Simulation summary

Calculations on rhombohedral SnPbMg$_2$Li$_4$ (R-3m) (ε_[0001] = +1.5%, uniaxial) with r2SCAN yield a density of electronic states g(E) within roughly 0.2 eV on either side of the Fermi level of 0.206 states/eV per atom, a strain energy of 1.240 meV per atom and a σ (uniaxial, tension positive) of 1.412 GPa.

Calculations on TaNbN2 (Imm2) with WC yield a density of electronic states g(E) within roughly 0.2 eV on either side of the Fermi level of 0.077 states/eV per atom.

With PBEsol, we obtain for orthorhombic Sn$_2$Cu$_3$Au$_3$ (Amm2) ([010], [100] shear strain component = +4.5%) a density of electronic states g(E) within roughly 0.2 eV on either side of the Fermi level of 0.275 states/eV per atom, a strain energy of 3.661 meV per atom and a shearing stress of 1.414 GPa.

With PBE, we obtain for orthorhombic NbTiZr$_2$C$_2$Si$_2$ (Pmm2) (+0.8% isotropic strain within the (010) plane) a density of electronic states g(E) within roughly 0.2 eV on either side of the Fermi level of 0.530 states/eV per atom.

With r2SCAN, we obtain for orthorhombic AlCuNb$_2$ (Pmmm) a density of electronic states g(E) within roughly 0.2 eV on either side of the Fermi level of 0.579 states/eV per atom.

Calculations on hexagonal Ni$_4$GeSi (P-6m2) (at 2.5 GPa) with r2SCAN yield a density of electronic states g(E) within roughly 0.2 eV on either side of the Fermi level of 0.547 states/eV per atom.

Calculations on cubic vanadium carbide (Fm-3m) (in the unit cell of NbC) with r2SCAN (remark: doubtful: the cells may be in different spin or electronic states, so their differences needn't come from the stated change) yield a density of electronic states g(E) within roughly 0.2 eV on either side of the Fermi level of 0.809 states/eV per atom and an avg. Fermi velocity v$_F$ of 3.338 10⁵ m/s.

Calculations on C15 NbCo2 (Fd-3m) (+2% biaxial strain in the (001) plane) with PBE yield a density of electronic states g(E) within roughly 0.2 eV on either side of the Fermi level of 1.700 states/eV per atom, a strain energy of 10.82 meV per atom and an avg. in-plane stress (+ = tension) of 6.832 GPa.

Calculations on hexagonal BiZnPbCl (P-6m2) (+2% biaxial strain in (0001), no Poisson relaxation) with LDA yield a density of electronic states g(E) within roughly 0.2 eV on either side of the Fermi level of 0.276 states/eV per atom.

With r2SCAN, we obtain for HfMo3N4 (P2/m) a density of electronic states g(E) within roughly 0.2 eV on either side of the Fermi level of 0.429 states/eV per atom.

Calculations on orthorhombic IrTaO$_4$ (Cmmm) (in the unit cell of TaNbO$_4$) with PBE yield a density of electronic states g(E) within roughly 0.2 eV on either side of the Fermi level of 0.392 states/eV per atom, a spin polarisation in the vicinity of the Fermi level of -6.19 % and a largest single-site spin moment (m$_{max}$) of 0.140 μ_B.

Calculations on orthorhombic CdTi$_2$Si (Pmmm) ([010], [100] shear strain component = +5.4%) with PBE+SOC yield a density of electronic states g(E) within roughly 0.2 eV on either side of the Fermi level of 0.907 states/eV per atom and an avg. Fermi velocity v$_F$ of 2.378 10⁵ m/s.

Calculations on trigonal ReVSTe$_3$ (P3m1) (in the unit cell of WReSTe$_3$) with PBE+D3(BJ) yield a density of electronic states g(E) within roughly 0.2 eV on either side of the Fermi level of 0.819 states/eV per atom, a spin polarisation in the vicinity of the Fermi level of -18.89 % and a largest single-site spin moment (m$_{max}$) of 0.356 μ_B.

Calculations on tetragonal Al$_5$Mo$_3$ (P4/mmm) ([110], [001] shear strain component = +1.5%) with PBEsol yield a density of electronic states g(E) within roughly 0.2 eV on either side of the Fermi level of 0.695 states/eV per atom.

Calculations on monoclinic Pt$_3$PdSiGe$_3$ (Pm) (+1.6% isotropic strain within the (010) plane) with PW91 yield a density of electronic states g(E) within roughly 0.2 eV on either side of the Fermi level of 0.259 states/eV per atom.

With PBE, we obtain for tetragonal indium phosphide (I4/mcm) a density of electronic states g(E) within roughly 0.2 eV on either side of the Fermi level of 0.487 states/eV per atom.